Calculated properties

CH3CCH2(ads) on (Ni,Si)-terminated NiSi(111) (Si precoverage = 13.0 atoms/nm²), 1.16 nm² surface supercell / rev-vdW-DF2 / shortest adsorbate-to-substrate C–Si bond distance 1.92 angstrom / r_max(C–H), adsorbate-internal bonds 1.11 angstrom / longest C-C bond length in the adsorbate 1.55 angstrom
CH2 on clean CoSi2(111) with a Si-Co-Si trilayer termination, coverage 0.91 × 10¹⁴ cm⁻², molecular state / vdW-DF2 / shortest C(adsorbate)-Si(surface) bond length 1.83 angstrom